Simulation summary

formula & space group & method & result \\
\hline
AgPdSb$_{6}$ & C2/m & r2SCAN+rVV10 & average atomic basin volume of palladium from Bader analysis 20.6 Å^3; average atomic basin volume of silver from Bader analysis 20.9 Å^3; average atomic basin volume of antimony from Bader analysis 29.6 Å^3 \\
CoFeLaO$_{6}$Sr & Cm & r2SCAN+U & heat of formation -2.40 eV per atom \\
Ba$_{2}$CaNpS$_{6}$ & P2$_{1}$/c & r2SCAN+rVV10 & electron occupation of the 5p subshell per barium atom 6.0; Ba 5p-band center vs. VBM (occupied states) -11.80 eV; electron occupation of the 6d subshell per neptunium atom 2.9; electron occupation of the 5f subshell per neptunium atom 3.9; Np 5f-band center vs. VBM (occupied states) -1.02 eV; electron occupation of the 3p subshell per sulfur atom 4.8 \\
AsCuLaP & I4/mmm & r2SCAN & electron occupation of the 5d subshell per lanthanum atom 2.1; electron occupation of the 4f subshell per lanthanum atom 0.2; centroid of the occupied La 4f PDOS (E$_{F}$ = 0) -1.76 eV; electron occupation of the 3d subshell per copper atom 9.7; centroid of the occupied Cu 3d PDOS (E$_{F}$ = 0) -3.13 eV; electron occupation of the 4s subshell per arsenic atom 1.6 \\
Au$_{4}$BaZn$_{2}$ & I4/mmm & r2SCAN & average atomic basin volume of barium from Bader analysis 21.8 Å^3; average atomic basin volume of gold from Bader analysis 22.6 Å^3; average atomic basin volume of zinc from Bader analysis 14.2 Å^3 \\
AuNb8Se20 & C2/m & r2SCAN+rVV10 & electron occupation of the 5d subshell per gold atom 9.2; centroid of the occupied Au 5d PDOS (E$_{F}$ = 0) -5.37 eV; electron occupation of the 4d subshell per niobium atom 4.1; centroid of the occupied Nb 4d PDOS (E$_{F}$ = 0) -3.04 eV; electron occupation of the 4p subshell per selenium atom 4.3; centroid of the occupied Se 4p PDOS (E$_{F}$ = 0) -3.37 eV \\
MgO$_{6}$RuSb & P4$_{2}$nm & r2SCAN & heat of formation -1.70 eV per atom \\
Ni$_{3}$RhSe$_{8}$ & P$\bar{3}$m1 & r2SCAN+rVV10 & heat of formation -0.38 eV per atom \\
La3Mg3AuIn2 & P-62m & r2SCAN & N(E$_{F}$) with SOC 0.92 per eV per atom \\
Cl$_{8}$MnNa$_{2}$Np & P2/m & r2SCAN+U & fully spin-polarised energy range at the top of the valence band 0.83 eV; absolute difference between majority- and minority-spin CBM energies 0.75 eV \\
Mn3Cr3S8 & R-3m & r2SCAN & electron occupation of the 3d subshell per manganese atom 5.3; centroid of the occupied Mn 3d PDOS (E$_{F}$ = 0) -3.47 eV; electron occupation of the 3d subshell per chromium atom 4.7; centroid of the occupied Cr 3d PDOS (E$_{F}$ = 0) -2.85 eV; electron occupation of the 3p subshell per sulfur atom 4.8; centroid of the occupied S 3p PDOS (E$_{F}$ = 0) -3.75 eV \\
As$_{3}$Sb$_{2}$TeY$_{6}$ & C2/m & r2SCAN+rVV10 & hyperbolic window width 0.00 eV; interband ε$_{2}$ averaged over 800–2500 nm 2.6 \\
tetragonal MoNd$_{2}$O$_{6}$ & I4$_{1}$/acd & r2SCAN & K$_{0}$ 114 GPa \\
AsCl$_{8}$H$_{2}$Tl & P$\bar{1}$ & r2SCAN+rVV10 & distance to the convex hull 77 meV per atom; atomization energy per atom 2.46 eV per atom; ρ$_{calc}$ 3.31 g/cm³; formation energy E$_{f}$ calculated with spin–orbit coupling (SOC) -0.741 eV per atom \\
CoMo$_{2}$Pt & Pmm2 & r2SCAN & average Bader charge of Mo 0.62 e; average Bader charge of Co -0.19 e; average Bader charge of Pt -1.05 e \\
Y2Rh2Sn & Immm & r2SCAN & d$_{NN}$(Rh–Rh) 2.65 Å; first-neighbor distance r(Rh–Sn) 2.71 Å; first-neighbor distance r(Y–Rh) 2.93 Å \\
Al$_{4}$GeRh & I4$_{1}$/amd & r2SCAN & real part of the dielectric constant at a wavelength of 633 nm 12; absorptive part ε$_{2}$ of the complex permittivity for 633 nm light 19 \\
BrCaNpO$_{2}$ & P2$_{1}$/m & r2SCAN shifted to the HSE06 gap & refractive index n (λ → ∞) 2.01; ε$_{inf}$ 4.05; index of refraction n for 589 nm light 2.15; static electronic birefringence 0.069; double refraction for 589 nm light 0.113; direct absorption onset at α = 1 μm⁻¹ 2.41 eV \\
TiCoZn2 & Pmmn & r2SCAN & shear modulus G 53.1 GPa; modulus of elasticity 140 GPa; Poisson's coefficient ν 0.32; ρ$_{calc}$ 7.41 g/cm³; B 129 GPa; elastic anisotropy index Aᵁ 0.89 \\
Al$_{2}$CrLa$_{3}$O$_{9}$ & P$\bar{3}$m1 & r2SCAN+U & heat of formation -3.52 eV per atom \\
CaMgRh$_{4}$ & F$\bar{4}$3m & r2SCAN & real part of the dielectric constant at a wavelength of 633 nm -18; absorptive part ε$_{2}$ of the complex permittivity for 633 nm light 19 \\
AsLa$_{6}$S$_{2}$Te$_{3}$ & C2/m & r2SCAN+rVV10 & bare intraband plasma frequency ħω_p 2.65 eV; lowest of the three principal unscreened plasma energies 1.89 eV; lowest plasmon energy 1.84 eV; optical transparency window width ΔE above the plasmon 0.00 eV; percentage of solar radiation absorbed by an opaque slab 55 %; visible transmittance T$_{vis}$ at a film thickness of 10 nm 73 % \\
Rb$_{3}$S$_{3}$Sn & C2/m & r2SCAN+rVV10 & m* of holes at 5° from the normal to (001) 0.87 m0; b-axis hole mass m$_{h}$,b 1.5 m0; hole effective mass at 5° from the a axis 12 m0 \\
AgAu$_{3}$La$_{4}$ & Pm & r2SCAN & imaginary dielectric function ε$_{2}$ (interband only) at 3 eV 6.2; imaginary dielectric function ε$_{2}$ (interband only) at 5 eV 6.1 \\